Computed values

Q: What does revTPSS give for ZrGeO4 in #59?
A: The hole mass (harmonic mean over directions) is 1.361 m_e.

Task: estimate the DFT (PBE) result for Ba3B2As4 in #19 (under biaxial strain of +1% in the (010) plane).
Answer: hole mass (harmonic mean over directions) 1.528 m_e

Task: estimate the DFT (PBE) result for Sc2InAlN4 in P3m1.
Answer: hole mass (harmonic mean over directions) 0.610 m_e

Q: What does r2SCAN meta-GGA give for AlIn3Sc2N6 in #69 (applied [010]–[001] shear of +0.75%) (remark: doubtful: the k-points may have missed a band edge, or a crossing of bands)?
A: The hole mass (harmonic mean over directions) is 0.591 m_e.

Q: What does PBE+D3(BJ) give for AgAlS2 in P3m1 (-1% uniaxial strain along [1-100])?
A: The hole mass (harmonic mean over directions) is 0.727 m_e, the energy relative to the unstrained cell is 0.659 meV/atom and the uniaxial stress, positive in tension is -1.177 GPa.

Task: estimate the DFT (PBE) result for InGa2N3 in Cm.
Answer: hole mass (harmonic mean over directions) 0.187 m_e

Q: What does DFT (PBEsol) give for Ga2AlBN4 in Pm (-2% biaxial strain in the (001) plane) (remark: doubtful)?
A: The hole mass (harmonic mean over directions) is 0.593 m_e.

Task: estimate the DFT (PBEsol) result for GaCuSiO4 in #12 (remark: doubtful: the gap is so narrow that the bands may be inverted).
Answer: hole mass (harmonic mean over directions) 3.637 m_e